Computed values

DFT-PBEsol run on Hg₃Bi₂ (space group Pn3̄m) (remark: doubtful) finished: mean density of states in a window of roughly ±0.2 eV centred on EF = 0.573 states/eV per atom
SevenNet-0 (machine-learned potential) run on RuNi₃Ge₃Si (space group Pm), under biaxial strain of -1.2% in the (001) plane (remark: doubtful: it relaxed to a cell whose proportions differ from the given one's by over 8%) finished: strain energy Es = 1.505 meV/atom, average in-plane stress (tensile positive) = -1.465 GPa
DFT-PBEsol run on ZrSi₄C₅ (space group R3m) (remark: doubtful: it includes the strain energy of another functional's geometry) finished: ΔHf = -0.11 eV atom⁻¹
EAM (force field) run on ordered W₀.₂₅Mo₀.₇₅ (space group P2/m), under biaxial strain of +3% in the (001) plane finished: strain energy Es = 40.88 meV/atom, average in-plane stress (tensile positive) = 13.45 GPa
DFT-r2SCAN run on cubic CsPbCl₃ finished: density = 4.049 g cm⁻³, average nearest-neighbor distance = 3.074 Å, cell parameter a = 5.678 Å, average distance from the Cl site to its 2 nearest neighbors = 2.839 Å; vs observed: density 4.168 g/cm³ (cubic perovskite, 323 K, X-ray), a = 5.605 Å (cubic)
PBE+U run on LiBaTiBiO₆ (space group F4̄3m), at 12 GPa finished: cell volume per atom = 12.6 Å3/atom
DFT-PBEsol run on Hf₃WO₈ (space group P4̄m2) finished: mean density of states in a window of roughly ±0.4 eV centred on EF = 0.313 states/eV per atom
WC run on ordered In₀.₅Al₁.₅O₃ (space group Cm), -2.25% biaxial strain in (100), no Poisson relaxation finished: mh* (harmonic average over directions) = 2.610 m_0
DFT-PBEsol run on HfSnS4 (space group Cmmm), +0.75% biaxial strain in the (001) plane finished: cell parameter a = 8.515 Å, unit-cell parameter b = 8.654 Å, cell length c = 3.696 Å, density = 5.188 g cm⁻³, average nearest-neighbor distance = 2.498 Å, shortest S nearest-neighbour distance = 2.489 Å
MACE-MPA-0 (machine-learned potential) run on DyNbO4 (space group I41/amd) finished: ΔHf = -3.21 eV atom⁻¹
r²SCAN+rVV10 run on Sn₂Ga₂Te₅ (space group P3̄m1) (remark: doubtful) finished: mean density of states in a window of roughly ±0.2 eV centred on EF = 0.407 states/eV per atom
PET-OMat-S (machine-learned potential) run on PbCdS2 (space group R3m) finished: cell volume per atom = 30.6 Å3/atom
DFT-PBEsol run on MgCd₄ZnS₆ (space group P3m1) finished: elastic tensor component C13 = 45.89 GPa, elastic tensor component C33 = 104.7 GPa, elastic tensor component C44 = 16.09 GPa, Poisson's ratio νH in the Hill approximation = 0.365, polycrystalline longitudinal sound velocity = 4.501 km/s, isotropic aggregate VS = 2.076 km/s
WC run on Ta₅NbC₃N₃ (space group Imm2) finished: mean density of states in a window of roughly ±0.4 eV centred on EF = 0.325 states/eV per atom
PBE+D3(BJ) run on GaS (space group R3̄m), under biaxial strain of -2.4% in the (0001) plane finished: electron band mass = 0.51 m_0
CHGNet 0.3.0 (machine-learned potential) run on TiTaO4 (space group Cmmm) finished: cell volume per atom = 11.5 Å3/atom